{"compound": "In2PAs (010)", "space_group": "Pmc21", "system": "21.9 Å thin film", "method": "optB86b-vdW", "ionization potential [eV]": 5.00}